silicon in Fd-3m, substitutional Pd on the Si site at the 30° Shockley partial dislocation, Burgers vector 1/6⟨112⟩, line along ⟨110⟩, glide plane (111), core structure: glide set, with its core atoms paired along the line, one defect per 15.4 Å of line by r2SCAN meta-GGA (remark: this method missed its lab check) => binding energy to the dislocation (positive = attractive) at a Fermi level 0.14 eV above the VBM 1.10 eV, binding energy to the dislocation (positive = attractive) at a Fermi level 0.73 eV above the VBM 1.31 eV
silicon carbide in P63mc, Ta substituting for Si at the C-core vacancy-type Frank partial dislocation, 4H polytype, b = 1/4[0001], line direction ⟨11-20⟩, fault plane (0001), lowest-energy core found, one defect every 12.3 Å along the line by r2SCAN meta-GGA (remark: this method missed its lab check in Si) => binding energy to the dislocation in charge state +1 (positive = attractive) 1.98 eV, binding energy to the dislocation in charge state 0 (positive = attractive) 2.65 eV